DFT results

| crystal | space group | system | functional | result |
|---|---|---|---|---|
| HfO2 | Pbca | (001) surface, 15.1 Å film | MS2 | VBM depth below vacuum 7.32 eV |
| Li3Bi(0001) surface | P63/mmc | 8.5 Å film | PBE+D3(BJ) | electron affinity χ 2.16 eV |
| Co3Pd(1 0 0) surface | Imm2 | 7.7 Å film | MACE-MPA-0 (machine-learned potential) | specific surface energy 1.99 J m-2 |
| HgZnSeTe | P3m1 | - | PBEsol | incompressibility 51 GPa |
| HfZrN2(11-20) surface | P-6m2 | 4.7 Å film | PBEsol | mean nearest-neighbour distance 2.098 Å; geometric slab thickness excluding atomic radii 3.032 Å; shortest interatomic distance 2.040 Å |
| FeCo2Ni | P4/mmm | Zn substituting for Ni, 25% Zn | PBEsol | N(E) within ~0.4 eV of E_F 0.917 states/eV per atom; spin polarization near the Fermi level -57.20 %; total spin moment per cell 25.11 μB; maximum site-projected spin moment 2.668 μB |
| GeSiO4 | Cmmm | - | rigid-ion Morse (force field) | average volume per atom 8.9 A^3/atom |
| CuPt-ordered GaAlAs2 | R3m | neutral arsenic vacancy (V_As) (next to 1 Al and 3 Ga), 28-atom cell, from the pure elements | SevenNet-l3i5+D3(BJ) (machine-learned potential) | formation enthalpy 2.96 eV |